When the point defect Mn_Cu in CuSbTe (Pnma, #62) (1 in 8) is calculated with HSE (remark: doubtful: the moment doesn't fit the electron count, so bands are partly filled on this k-mesh), the calculated energy gap between occupied and unoccupied states is 0.000 eV, the net μ_spin per cell is 4.5 μ_B and the maximum site-projected spin moment is 4.380 μ_B. We ran LDA on the (110) facet of Ti₂NbCN₂ (I4/mmm, #139) (8.6 Å film) and found that its mean density of states in a window of roughly ±0.2 eV centred on EF is 0.440 states/eV per atom.